compound, space group, theory, remark, result
monoclinic ordered Mg0.5Cd0.5Te0.25Se0.75, C2, r2SCAN and r2SCAN+rVV10, signs depend on the cell's orientation, linear electro-optic coefficient r63 1.28 pm/V; linear electro-optic coefficient r22 -0.03 pm/V
PtSnS, Pca21, DFT (r2SCAN), signs depend on the cell's orientation, linear electro-optic coefficient r33 -1.60 pm/V; linear electro-optic coefficient r51 0.46 pm/V; linear electro-optic coefficient r42 0.33 pm/V; linear electro-optic coefficient r23 -0.16 pm/V; linear electro-optic coefficient r13 -0.04 pm/V